{"compound": "amorphous In-Ga oxide (In:Ga = 3:1)", "system": "O atom (bonded to 2 In and 2 Ga; 3.63 Å from the defect) at interstitial H (charge +1; as a hydroxyl; nearest metals Ga at 2.5 Å, In at 2.5 Å, In at 2.6 Å, In at 2.6 Å and In at 3.1 Å)", "method": "LAK on r²SCAN geometries", "remark": "such values missed their lab check; a learned potential made the glass", "NQCC C_Q for ¹⁷O [MHz]": 2.93}
{"compound": "amorphous In-Ga-Zn oxide (In:Ga:Zn = 2:1:2)", "system": "O atom (bonded to 2 In and 1 Zn; 2.77 Å from the defect) at interstitial H (charge -1; as H on metal; nearest metals Zn at 1.6 Å, Ga at 1.8 Å, In at 2.8 Å, In at 3.1 Å and In at 3.3 Å)", "method": "DFT (r2SCAN)", "remark": "such values missed their lab check; a learned potential made the glass; usually not the lowest form at this charge", "NQCC C_Q for ¹⁷O [MHz]": 4.94, "quadrupole asymmetry parameter η": 0.26}
{"compound": "amorphous phase of In-Ga-Zn-O with 4:1:1 cation stoichiometry", "system": "O atom (bonded to 2 In and 2 Zn; 3.95 Å from the defect) at an O vacancy holding one H (charge -1; as H on metal; the missing O was bonded to 3 In; nearest metals In at 1.4 Å, In at 2.2 Å, In at 2.6 Å, In at 3.6 Å and Ga at 3.8 Å)", "method": "HSE06 on r²SCAN geometries", "remark": "such values missed their lab check; a learned potential made the glass; metals trap two of the electrons, and in HSE06 such forms are almost never as stable as charge +1; includes a lasting rearrangement of the glass", "NQCC C_Q for ¹⁷O [MHz]": 3.95}
{"compound": "amorphous InGaZnO4 cooled from the melt at 270 K/ps", "system": "O atom (bonded to 2 In and 2 Ga; 3.29 Å from the defect) at an O vacancy holding one H (charge -1; as H on metal; the missing O was bonded to 1 In, 1 Ga and 2 Zn; nearest metals Ga at 1.7 Å, Zn at 1.9 Å, In at 2.1 Å, Zn at 2.2 Å and Zn at 3.4 Å)", "method": "DFT (r2SCAN)", "remark": "such values missed their lab check; a learned potential made the glass; metals trap two of the electrons, and in HSE06 such forms are almost never as stable as charge +1", "NQCC C_Q for ¹⁷O [MHz]": 2.57, "quadrupole asymmetry parameter η": 0.71}
{"compound": "gallium zinc oxide (amorphous, 5 Ga per 1 Zn)", "system": "O atom (bonded to 2 Ga and 1 Zn; 3.78 Å from the defect) at an O vacancy (charge +2; the missing O was bonded to 3 Ga; nearest metals Ga at 2.0 Å, Ga at 2.1 Å, Ga at 2.7 Å, Ga at 2.9 Å and Ga at 3.3 Å)", "method": "HSE06 on r²SCAN geometries", "remark": "such values missed their lab check; a learned potential made the glass; includes a lasting rearrangement of the glass", "NQCC C_Q for ¹⁷O [MHz]": 5.84}
{"compound": "amorphous In-Ga oxide (In:Ga = 1:5)", "system": "O atom (bonded to 3 Ga; 2.91 Å from the defect) at an O vacancy holding one H (charge -1; as H on metal; the missing O was bonded to 1 In and 2 Ga; nearest metals Ga at 1.3 Å, Ga at 1.8 Å, In at 2.4 Å, Ga at 3.1 Å and Ga at 3.6 Å)", "method": "HSE06 on r²SCAN geometries", "remark": "such values missed their lab check; a learned potential made the glass; the structure isn't a minimum in HSE06; it may ionize in a larger cell; metals trap two of the electrons, and in HSE06 such forms are almost never as stable as charge +1", "NQCC C_Q for ¹⁷O [MHz]": 5.85}
{"compound": "amorphous phase of In-Ga-Zn-O with 1:1:2 cation stoichiometry", "system": "O atom (bonded to 1 Ga and 2 Zn; 3.10 Å from the defect) at an O vacancy with one H 3.4 Å away (charge -1; as H on metal; the missing O was bonded to 1 Ga and 3 Zn; the metals nearest to the vacant site are Zn at 1.5 Å, Ga at 1.6 Å, Zn at 2.8 Å, Zn at 3.3 Å and Zn at 3.4 Å)", "method": "HSE06 on r²SCAN geometries", "remark": "such values missed their lab check; a learned potential made the glass; metals trap two of the electrons, and in HSE06 such forms are almost never as stable as charge +1", "NQCC C_Q for ¹⁷O [MHz]": 5.33}
{"compound": "gallium zinc oxide (amorphous, 1 Ga per 2 Zn)", "system": "O atom (bonded to 3 Ga; 3.96 Å from the defect) at interstitial H (charge -1; as a hydroxyl; nearest metals Zn at 2.4 Å, Zn at 2.4 Å, Zn at 2.4 Å, Zn at 2.7 Å and Ga at 2.9 Å)", "method": "LAK on r²SCAN geometries", "remark": "such values missed their lab check; a learned potential made the glass; it may ionize in a larger cell; metals trap two of the electrons, and in HSE06 such forms are almost never as stable as charge +1; includes a lasting rearrangement of the glass", "NQCC C_Q for ¹⁷O [MHz]": 4.24}
{"compound": "glassy Ga2O3", "system": "O atom (bonded to 3 Ga at 1.81 to 1.99 Å), pristine, quenched model 7", "method": "HSE06 on r²SCAN geometries", "remark": "such values missed their lab check; a learned potential made the glass", "NQCC C_Q for ¹⁷O [MHz]": 4.81}
{"compound": "gallium zinc oxide (amorphous, 1 Ga per 1 Zn)", "system": "O atom (bonded to 2 Ga and 1 Zn; 3.77 Å from the defect) at an O vacancy (charge 0; the missing O was bonded to 1 Ga and 2 Zn; nearest metals Ga at 1.5 Å, Zn at 1.8 Å, Zn at 2.1 Å, Ga at 2.8 Å and Ga at 3.3 Å)", "method": "HSE06 on r²SCAN geometries", "remark": "such values missed their lab check; a learned potential made the glass", "NQCC C_Q for ¹⁷O [MHz]": 4.75}
{"compound": "amorphous In-Ga oxide (In:Ga = 2:1)", "system": "O atom (bonded to 3 In; 3.76 Å from the defect) at interstitial H (charge +1; as a hydroxyl; nearest metals In at 2.5 Å, In at 2.5 Å, In at 2.8 Å, In at 3.0 Å and In at 3.1 Å)", "method": "DFT (r2SCAN)", "remark": "such values missed their lab check; a learned potential made the glass", "NQCC C_Q for ¹⁷O [MHz]": 5.68, "quadrupole asymmetry parameter η": 0.44}
{"compound": "amorphous In-Zn oxide (In:Zn = 1:2)", "system": "O atom (bonded to 2 In and 2 Zn; 2.29 Å from the defect) at interstitial H (charge +1; as a hydroxyl; nearest metals Zn at 2.4 Å, Zn at 2.4 Å, Zn at 2.5 Å, Zn at 2.6 Å and In at 2.8 Å)", "method": "LAK on r²SCAN geometries", "remark": "such values missed their lab check; a learned potential made the glass", "NQCC C_Q for ¹⁷O [MHz]": 1.57}
{"compound": "indium gallium oxide (amorphous, 1 In per 1 Ga)", "system": "O atom (bonded to 3 In; 3.95 Å from the defect) at interstitial H (charge +1; as a hydroxyl; nearest metals Ga at 2.4 Å, In at 2.6 Å, In at 2.6 Å, In at 2.7 Å and In at 2.9 Å)", "method": "HSE06 on r²SCAN geometries", "remark": "such values missed their lab check; a learned potential made the glass", "NQCC C_Q for ¹⁷O [MHz]": 7.09}
{"compound": "amorphous phase of In-Ga-Zn-O with 3:2:1 cation stoichiometry", "system": "O atom (bonded to 1 In, 1 Ga and 1 Zn at 1.84 to 2.05 Å), pristine, quenched model 6", "method": "HSE06 on r²SCAN geometries", "remark": "such values missed their lab check; a learned potential made the glass", "NQCC C_Q for ¹⁷O [MHz]": 5.56}
{"compound": "gallium zinc oxide (amorphous, 1 Ga per 5 Zn)", "system": "O atom (bonded to 4 Zn at 1.93 to 2.08 Å), pristine, quenched model 7", "method": "HSE06 on r²SCAN geometries", "remark": "such values missed their lab check; a learned potential made the glass", "NQCC C_Q for ¹⁷O [MHz]": 4.10}
{"compound": "amorphous In-Ga-Zn oxide (In:Ga:Zn = 3:1:1)", "system": "O atom (bonded to 2 In and 1 Ga; 3.56 Å from the defect) at an O vacancy (charge 0; the missing O was bonded to 3 In and 1 Zn; nearest metals In at 1.8 Å, In at 2.1 Å, Zn at 2.4 Å, In at 2.4 Å and Ga at 2.9 Å)", "method": "DFT (r2SCAN)", "remark": "such values missed their lab check; a learned potential made the glass", "NQCC C_Q for ¹⁷O [MHz]": 5.55, "quadrupole asymmetry parameter η": 0.15}